First-principles data

| formula | system | method | remark | result |
|---|---|---|---|---|
| bare Si₀.₅Ge₀.₅(100) slab with surface dimers buckled in a p(2 × 2) pattern | Zn atom (bonded to 2 C, and to Ge of the surface) of intact adsorbed ZnEt2, adsorption density 0.82 nm⁻² | r²SCAN on r²SCAN+rVV10 geometries | one random arrangement of the alloy; at best metastable, as a reacted form is lower | net Bader charge of the zinc atom in the ground state 0.71 e; final-state Bader charge of Zn, including the core-hole charge 1.20 e; Bader electrons gained by the adsorbate upon core-hole creation (overestimates the charge transfer) 0.26 |
| pristine (101̄0)-oriented slab of wurtzite-phase ZnO | surface Zn atom (bonded to 3 O, and to C of the adsorbate; 0.3 Å above the adsorbate-free surface's top heavy atom) beside the adsorbed product of the step AlMe2(OiPr) → AlMe(OiPr)* + Me*, adsorption density 0.75 nm⁻² | r²SCAN on r²SCAN+rVV10 geometries | the product may have lower forms | net Bader charge of the zinc atom in the ground state 1.07 e; final-state Bader charge of Zn, including the core-hole charge 1.65 e |
| Zn_Nb in a-Ni₆₀Nb₄₀ | arithmetic mean over sites | r²SCAN | a learned potential made the glass | q_Bader(Zn) -0.01 e; Bader atomic volume of Zn 13.8 Å3; local moment on the Zn atom 0 Bohr magnetons; minimum interatomic distance to Zn 2.56 Å |